[OFR2] Ca2PdAl3 (P63/mmc): near-Fermi-level density of states (DOS, window half-width ≈ 0.4 eV) = 0.402 states/eV per atom
[r²SCAN] BeCdSe2 (Pna21), (010) face, 11.9 Å film: IP = 6.2 eV
[GGA-PBEsol] Si8C7Ge (Pmm2), N substitutional on C (site 2 of 5), 1 in 14: near-Fermi-level density of states (DOS, window half-width ≈ 0.4 eV) = 0.111 states/eV per atom
[rMS-RPBEl] V2Ir3Al (P4/mmm), (110) face, 7.9 Å film: near-Fermi-level density of states (DOS, window half-width ≈ 0.2 eV) = 0.997 states/eV per atom
[GGA-PBEsol] SnSi4CGe4 (I-4m2), neutral Si-on-C antisite, 50-atom cell: near-Fermi-level density of states (DOS, window half-width ≈ 0.4 eV) = 0.181 states/eV per atom
[r²SCAN] FrZnBi (P-6m2), (11-20) face, 7.0 Å film: average nearest-neighbor distance ⟨dNN⟩ = 3.045 Å, distance between the top and bottom atomic planes of the slab = 5.311 Å, shortest interatomic distance = 2.585 Å
[DSH] zirconium trisulfide (P21/m): calculated maximum bandgap in the neighbourhood of the Fermi energy = 2.263 eV, calculated occupied-unoccupied gap = 2.263 eV; vs experimental value: optical gap = 2.08 eV (ZrSe3 type, single crystal, indirect exciton gap, E perpendicular to b, optical absorption)
[r²SCAN] Ni5In3 (Cmmm): near-Fermi-level density of states (DOS, window half-width ≈ 0.4 eV) = 0.559 states/eV per atom